Simulation summary

[r2SCAN] ZnPb₄S₅ (I-4m2): enthalpy of formation = -0.50 eV/atom
[vdW-DF-C09] Au₅MgAs (P4/mmm) (remark: without LO-TO splitting): highest Γ-point phonon frequency = 241 cm-1
[PBEsol] AlCd₂AgSe₄ (I-42m): compression modulus = 56 GPa
[SevenNet-l3i5 (machine-learned potential)] NbZr₅N₆ (P-6m2): compression modulus = 248 GPa
[WC] CrBa₂SbSO₅ (I4mm) (remark: doubtful: it includes the strain energy of another functional's geometry): enthalpy of formation = -1.95 eV/atom
[r2SCAN] Zn₃NiAl₄ (P4/mmm): density = 5.205 g/cm^3, mean NN distance = 2.654 Å, length of lattice vector a = 2.757 Å, length of lattice vector c = 15.22 Å, ⟨d⟩ from the Al site to its 14 NNs = 2.875 Å
[AM05] SnAu₂Ag₃ (C2): V/N = 17.6 Å³/atom
[PET-OMAD-S (machine-learned potential)] Rh₇Ru (Fm-3m): enthalpy of formation = 0.02 eV/atom
[r2SCAN] GeO2 (Ama2): lowest zone-centre optic mode frequency (negative when imaginary) = 25.68 cm-1
[r2SCAN] Ca₂LiPO (P4/mmm): electron effective mass = 0.26 m_0
[PBEsol+DMFT] manganese aluminum boride MAB phase (Cmmm): largest lasting magnetic moment of any d shell in the paramagnetic regime = 0.481 Bohr magnetons, instantaneous d-shell moment (maximum over sites) = 1.872 Bohr magnetons, quasiparticle mass renormalization = 1.645
[PET-MAD-S 1.6 (machine-learned potential)] LiNa₂OCl (P4/mmm): V/N = 15.5 Å³/atom